cubic Ba$_{4}$Sr$_{4}$Si$_{3}$Ge [P$\bar{4}$3m] by r2SCAN-L (remark: doubtful: it includes the strain energy of another functional's geometry) => energy relative to the composition-weighted average of BaSrSi and BaSrGe in their F$\bar{4}$3m forms -0.165 meV per atom